Calculated properties

Within WC, Ag3AuSn (Cm, monoclinic) is found to have a density of electronic states g(E) within roughly 0.4 eV on either side of the Fermi level of 0.276 states/eV per atom.